First-principles data

1. Sn4VS10 (space group P-3m1), lattice fixed to that of VSn4Se10: PBEsol+DMFT largest persistent d-electron local moment in the paramagnet 1.389 μ_B, max. instantaneous d moment 2.084 μ_B, quasiparticle mass enhancement 2.693